crystal; symmetry; experiment; functional; result
SrLa₂S₂F₄; I4/mmm; -; r2SCAN shifted to the HSE06 gap; "refractive index n (λ → ∞) 2.07; high-frequency relative permittivity 4.29; refractive index at 589 nm 2.15; optical birefringence (λ → ∞) 0.108; birefringence at 589 nm 0.137; direct optical absorption onset E_onset at 1 μm⁻¹ 3.52 eV"
ordered Fr₂K₀.₅Li₀.₅GaF₆; R-3m; -; r2SCAN shifted to the HSE06 gap + spin-orbit coupling; "refractive index n (λ → ∞) 1.53; high-frequency relative permittivity 2.34; refractive index at 589 nm 1.54; optical birefringence (λ → ∞) 0.001; birefringence at 589 nm 0.000; V-number 85"
Na5PaO5; C2/m; -; r2SCAN shifted to the HSE06 gap; "refractive index n (λ → ∞) 1.72; high-frequency relative permittivity 2.96; refractive index at 589 nm 1.75; optical birefringence (λ → ∞) 0.034; birefringence at 589 nm 0.034; V-number 32"
RbTl₂NbBr₈; P2/m; -; r2SCAN+rVV10 shifted to the HSE06 gap; "refractive index n (λ → ∞) 2.48; high-frequency relative permittivity 6.17; refractive index at 589 nm 1.82; optical birefringence (λ → ∞) 0.526; birefringence at 589 nm 1.097; direct optical absorption onset E_onset at 1 μm⁻¹ 1.22 eV"
RbMgZnBr₅; C2/c; -; r2SCAN+rVV10 shifted to the HSE06 gap; "refractive index n (λ → ∞) 1.79; high-frequency relative permittivity 3.22; refractive index at 589 nm 1.83; optical birefringence (λ → ∞) 0.030; birefringence at 589 nm 0.035; V-number 32"
CsAgIrF6; C2; -; r2SCAN shifted to the HSE06 gap; "refractive index n (λ → ∞) 1.56; high-frequency relative permittivity 2.44; refractive index at 589 nm 1.77; optical birefringence (λ → ∞) 0.120; birefringence at 589 nm 0.478; direct optical absorption onset E_onset at 1 μm⁻¹ 2.17 eV"
Pb₂TiF₈; C2/m; -; r2SCAN shifted to the HSE06 gap; "refractive index n (λ → ∞) 1.71; high-frequency relative permittivity 2.91; refractive index at 589 nm 1.73; optical birefringence (λ → ∞) 0.044; birefringence at 589 nm 0.047; V-number 35"
K17Fe5O16; Cm; -; r2SCAN+U shifted to the HSE06 gap; "refractive index n (λ → ∞) 1.72; high-frequency relative permittivity 2.97; refractive index at 589 nm 1.77; optical birefringence (λ → ∞) 0.014; birefringence at 589 nm 0.015; V-number 21"
Ba₅Sb₂O₂; C2/m; -; r2SCAN+rVV10 shifted to the HSE06 gap; "refractive index n (λ → ∞) 2.74; high-frequency relative permittivity 7.49; refractive index at 589 nm 3.65; optical birefringence (λ → ∞) 0.161; birefringence at 589 nm 0.573; direct optical absorption onset E_onset at 1 μm⁻¹ 1.65 eV"
W2SeS3; Pm; -; r2SCAN+rVV10 shifted to the HSE06 gap; "refractive index n (λ → ∞) 3.33; high-frequency relative permittivity 11.1; refractive index at 589 nm 3.94; optical birefringence (λ → ∞) 0.686; birefringence at 589 nm 1.286; direct optical absorption onset E_onset at 1 μm⁻¹ 2.22 eV"
Na₄Au₂BiSb; Amm2; -; r2SCAN+rVV10 shifted to the HSE06 gap; "refractive index n (λ → ∞) 3.98; high-frequency relative permittivity 15.9; refractive index at 589 nm 3.59; optical birefringence (λ → ∞) 1.815; birefringence at 589 nm 1.676; direct optical absorption onset E_onset at 1 μm⁻¹ 0.95 eV"
BaMgF₄; Cmcm; BaMgF4 (Cmc21): refractive index 1.4742 (single crystal, at 532 nm, greatest principal value, 298 K); r2SCAN shifted to the HSE06 gap; "refractive index n (λ → ∞) 1.49; high-frequency relative permittivity 2.22; refractive index at 589 nm 1.50; optical birefringence (λ → ∞) 0.016; birefringence at 589 nm 0.017; V-number 100"
K₂PrBr₅; Pnma; -; r2SCAN+rVV10 shifted to the HSE06 gap; "refractive index n (λ → ∞) 1.84; high-frequency relative permittivity 3.38; refractive index at 589 nm 1.88; optical birefringence (λ → ∞) 0.016; birefringence at 589 nm 0.017; V-number 30"
Mg₃In₂S₆; P3m1; -; r2SCAN+rVV10 shifted to the HSE06 gap; "refractive index n (λ → ∞) 2.29; high-frequency relative permittivity 5.24; refractive index at 589 nm 2.46; optical birefringence (λ → ∞) 0.029; birefringence at 589 nm 0.089; direct optical absorption onset E_onset at 1 μm⁻¹ 2.41 eV"
ordered Ba₁.₅Ca₀.₅TcN₃; P-3m1; -; r2SCAN shifted to the HSE06 gap; "refractive index n (λ → ∞) 2.40; high-frequency relative permittivity 5.77; refractive index at 589 nm 2.62; optical birefringence (λ → ∞) 0.172; birefringence at 589 nm 0.173; direct optical absorption onset E_onset at 1 μm⁻¹ 2.38 eV"
CsZnInAs₂; C2/m; -; r2SCAN+rVV10 shifted to the HSE06 gap; "refractive index n (λ → ∞) 2.99; high-frequency relative permittivity 8.91; refractive index at 589 nm 3.48; optical birefringence (λ → ∞) 0.310; birefringence at 589 nm 0.695; direct optical absorption onset E_onset at 1 μm⁻¹ 1.29 eV"